Within r2SCAN meta-GGA, Y6IrO12 in R-3 is found to have a magnetic moment of 0.0 μB/atom.
hexagonal YHg3 in P63/mmc was studied in r2SCAN meta-GGA, where its magnetic moment equals 0.0 μB/atom.
Within r2SCAN meta-GGA, cubic Cs2LiTbCl6 in Fm-3m (remark: 4f moments left out) is found to have a magnetic moment of 0.0 μB/atom.
Within r2SCAN meta-GGA, tetragonal Ti3Ag in P4/nmm is found to have a magnetic moment of 0.0 μB/atom.
Within r2SCAN meta-GGA, GaPO4 in C2221 is found to have a magnetic moment of 0.0 μB/atom.
La3Os2O10 in C2/m was studied in r2SCAN meta-GGA, where its magnetic moment equals 0.0 μB/atom.
tetragonal SnS2 in P42/mnm was studied in r2SCAN meta-GGA, where its magnetic moment equals 0.0 μB/atom.
tetragonal PbTiO3 in P4mm was studied in GGA-PBEsol, where its magnetic moment equals 0.0 μB/atom.
orthorhombic Y2InSn3 in Cmmm was studied in r2SCAN meta-GGA, where its magnetic moment equals 0.0 μB/atom.
Within HSE06 hybrid DFT, tetragonal Sr2Sc2Sn2O in I4/mmm is found to have a magnetic moment of 0.0 μB/atom.
Within r2SCAN+rVV10, tetragonal In4Te in I4/m is found to have a magnetic moment of 0.0 μB/atom.
orthorhombic Cs3NbO4 in Imm2 was studied in HSE06 hybrid DFT, where its magnetic moment equals 0.0 μB/atom.
Within HSE06 hybrid DFT, trigonal Ag2ScAlO4 in P-3m1 is found to have a magnetic moment of 0.0 μB/atom.
Within revTPSS, NiAs-type CrSb in P63/mmc is found to have a magnetic moment of 0.0 μB/atom.
rhombohedral Ti8C5 in R-3m was studied in GGA-PBEsol, where its magnetic moment equals 0.0 μB/atom.
Within r2SCAN meta-GGA, Zr3Cu4Si4 in Immm is found to have a magnetic moment of 0.0 μB/atom.
hexagonal SmMgTl in P-62m was studied in r2SCAN meta-GGA (remark: 4f moments left out), where its magnetic moment equals 0.0 μB/atom.
Within r2SCAN+rVV10, forsterite (Mg2SiO4) in Pnma is found to have a magnetic moment of 0.0 μB/atom.
Within r2SCAN meta-GGA, orthorhombic NaPdF3 in Pnma is found to have a magnetic moment of 0.0 μB/atom.
Within r2SCAN meta-GGA, tetragonal CaPdAl3 in I4mm is found to have a magnetic moment of 0.0 μB/atom.
Within r2SCAN+U, monoclinic Na4NiSb2O8 in P21/c (remark: the magnetic order is undecided) is found to have a magnetic moment of 0.1 μB/atom.
tetragonal Cd4TeSeS2 in I-42m was studied in r2SCAN+rVV10, where its magnetic moment equals 0.0 μB/atom.
Within r2SCAN meta-GGA, tetragonal Li2SrSiSe4 in I-42m is found to have a magnetic moment of 0.0 μB/atom.
Within r2SCAN meta-GGA, tetragonal Li2EuGeSe4 in I-42m is found to have a magnetic moment of 0.0 μB/atom.
Ba2CuScO4 in P4/mmm was studied in r2SCAN+U, where its magnetic moment equals 0.0 μB/atom.
orthorhombic Na2Pd3Sn5 in Cmc21 was studied in r2SCAN meta-GGA, where its magnetic moment equals 0.0 μB/atom.
hexagonal V4SiN3 in P63/mmc was studied in GGA-PBEsol, where its magnetic moment equals 0.0 μB/atom.
cubic CdSe in F-43m was studied in HSE06 hybrid DFT, where its magnetic moment equals 0.0 μB/atom.
Within r2SCAN meta-GGA, tetragonal CuIn2AsS2 in I-4m2 is found to have a magnetic moment of 0.0 μB/atom.
Within r2SCAN meta-GGA, orthorhombic Sc3Ni2Zn3 in Cmcm is found to have a magnetic moment of 0.0 μB/atom.
Within GGA-PBEsol, tetragonal YNbSi in P4/nmm (remark: the magnetic order is undecided) is found to have a magnetic moment of 0.2 μB/atom.
rhombohedral Ag6MoCl12 in R-3 was studied in r2SCAN meta-GGA (remark: the magnetic order is undecided), where its magnetic moment equals 0.0 μB/atom.